BaHgPF (P4/nmm) was studied in r²SCAN+rVV10, where its computed band-gap energy equals 0.0 eV.
Within r²SCAN+rVV10, monoclinic KNbSe2 (P21/m, monoclinic) is found to have a rigidity modulus of 34 GPa and a modulus of elasticity in tension of 86 GPa.
Within the study of a defect (r²SCAN+rVV10, against HSE06's band edges), N on O's site in AlOI (Pca21) is found to have a ΔHf of the defect at EF = E_VBM + Eg/2 in its most favorable growth limit of 0.38 eV.
trigonal Ni6Cr2O9 (P-31m, trigonal) was studied in HSE06, where its magnetic moment equals 0.0 μB/atom.
MgSn2O5 (Cmcm) was studied in HSE06, where its computed direct gap Eg^dir equals 3.75 eV.
monoclinic BaSnAs2 (C2/c, monoclinic) was studied in r2SCAN, where its magnetic moment equals 0.0 μB/atom.
hexagonal SrMg30B42 (P-62m, hexagonal) was studied in r2SCAN, where its ρ_calc equals 2.40 g cm⁻³, its decomposition energy (negative if stable) equals 41 meV per atom, its atomisation energy per atom equals 4.43 eV atom⁻¹ and its N(EF) equals 0.26 per eV per atom.
Within r2SCAN, ScTa2N2 (R-3m) is found to have an average volume per atom of 12 Å3/atom.
Within r2SCAN, orthorhombic BeSiP2 (Pna21, orthorhombic) is found to have a high-frequency dielectric constant ε∞ (r2SCAN) of 8.71.
orthorhombic K24Ir8O33 (Fmm2, orthorhombic) was studied in r2SCAN, where its computed band-gap energy equals 0.4 eV.
Within r²SCAN+U, orthorhombic Ca2Mn2O5 (Pbam, orthorhombic) is found to have a bulk modulus B0 of 122 GPa.
Within r2SCAN, Sc9Hf4Al7C16 (R3m) is found to have an average volume per atom of 12 Å3/atom.